First-principles data

Q: What does r²SCAN give for Sr2MgRh4Ge3 (P-4m2)?
A: The width of the hyperbolic frequency range is 0.00 eV and the average interband dielectric loss factor ε″ over the 800–2500 nm band is 36.

Task: estimate the r2SCAN+rVV10 result for NaTlInCl6 (P-31c, #163).
Answer: average Bader volume of Na 9.6 Å³, average Bader volume of Tl 23.4 Å³, average Bader volume of In 13.5 Å³ and average Bader volume of Cl 31.9 Å³

Q: What does r²SCAN give for Zr4SnN3 (P63/mmc)?
A: The density of states at the Fermi level is 0.36 per eV per atom.

Q: What does r²SCAN give for Zr5Si (Cmmm)?
A: The ε″ (interband, 0.5 eV) is 70, the ε″ (interband, 0.75 eV) is 53, the ε″ (interband, 1 eV) is 40, the ε″ (interband, 1.25 eV) is 34, the ε″ (interband, 1.5 eV) is 30 and the ε″ (interband, 2 eV) is 25.

Task: estimate the r²SCAN result for NbAu4Zn3 (P4/mmm, #123).
Answer: ε″ (interband, 3 eV) 13 and ε″ (interband, 5 eV) 5.2

Task: estimate the r2SCAN+rVV10 result for CsAgPS3 (C2/m, #12).
Answer: convex hull distance ΔE_hull 27 meV/atom, cohesive energy of the solid 3.51 eV per atom and crystallographic density Dx 3.73 g/cm³

Task: estimate the HSE06 result for Bi4Sb2S9 (C2/c, #15).
Answer: calculated smallest direct gap 2.25 eV, calculated band-gap energy (incl. SOC) 1.62 eV and calculated direct band gap with SOC 1.83 eV

Task: estimate the r²SCAN result for La2Pt3ZnGa4 (P-4m2, #115).
Answer: number of 5d electrons per lanthanum atom in filled states 2.1, centroid of the occupied La 5d PDOS (EF = 0) -2.57 eV, number of 4f electrons per lanthanum atom in filled states 0.2, centroid of the occupied La 4f PDOS (EF = 0) -1.86 eV, number of 5d electrons per platinum atom in filled states 9.0 and centroid of the occupied Pt 5d PDOS (EF = 0) -3.49 eV

Q: What does r²SCAN give for Y2Fe5C4 (Fmmm, #69)?
A: The unscreened plasma energy of the conduction electrons is 2.64 eV, the smallest principal value of unscreened ħω_p is 2.31 eV, the lowest plasmon excitation energy is 13.15 eV, the total solar absorptance of an opaque surface is 49 %, the visible light transmittance of a 10 nm film is 23 % and the width of the hyperbolic frequency range is 0.00 eV.

Q: What does r2SCAN+rVV10 give for TiGeTe6 (C2/m, #12)?
A: The electron effective mass along [010] is 0.20 m0, the electron effective mass me* at 7° from c is 0.23 m0 and the me* (7° from a*) is 1.1 m0.

Q: What does r2SCAN+rVV10 give for C6H4N8O3 (C2/c)?
A: The average Bader volume of C is 7.6 Å³, the average Bader volume of H is 2.9 Å³, the average Bader volume of O is 11.2 Å³ and the average Bader volume of N is 15.1 Å³.

Task: estimate the r²SCAN result for beta1-Cu3Al.
Answer: spectral position of the reflectivity minimum 500 nm and reflectance at the local minimum of the reflection spectrum 11 %

Task: estimate the r2SCAN+rVV10 result for C7H7CuNO6 (C2/c, #15).
Answer: elastic constant C11 126 GPa, elastic constant C12 46.4 GPa, elastic constant C13 11.3 GPa, elastic constant C22 126 GPa, elastic constant C23 22.9 GPa and elastic constant C33 27.5 GPa

Q: What does r²SCAN give for Mg3GeN (Pm-3m, #221) (remark: metallic, and in good metals electrons carry most of the heat)?
A: The B/G is 1.77, the longitudinal speed of sound is 6.64 km/s, the sound velocity vT (shear mode) is 3.77 km/s, the mean sound velocity vm is 4.19 km/s, the characteristic Debye temperature Θ is 503 K and the minimum phonon thermal conductivity is 1.3 W/m·K.

Q: What does r²SCAN give for EuAsO2I (P21/m, #11)?
A: The convex hull distance ΔE_hull is 85 meV/atom, the cohesive energy of the solid is 4.27 eV per atom, the crystallographic density Dx is 5.77 g/cm³ and the spin-orbit-corrected formation energy per atom is -1.864 eV per atom.

Task: estimate the r2SCAN+U result for Tl2Ni(SO4)2·6H2O (P21/c).
Answer: electric field gradient (EFG) Vzz at sulfur nuclei -0.68 ×10²¹ V/m², S-site field-gradient asymmetry parameter 0.71, unsigned quadrupole coupling constant (QCC) of S 1.15 MHz and max. NQR freq. (S) 0.620 MHz